Simulation summary

* Be$_2$Si$_2$AsP$_3$ in #6: DFT-r2SCAN V/N 17.2 Å³ per atom
* Rb$_2$Cd$_2$SSe$_2$ in #12, (110) facet, 12.2 Å thin film: PET-OMAD-S+D3(BJ) (machine-learned potential) surface energy γ 0.51 J/m2
* HfZr$_3$S$_6$Se$_2$ in #10: rVV10 bulk modulus 38 GPa
* K$_2$CuBr$_3$ in #62, Va$_{\mathrm{K}}^{×}$ defect (7-fold site), periodic cell with 48 atoms: DFT-HSE06 computed max. energy gap near E$_F$ 3.404 eV, computed energy gap between occupied and unoccupied states 0.000 eV, M$_{tot}$ per cell 1 Bohr magnetons, maximum spin magnetic moment on a single atom 0.145 Bohr magnetons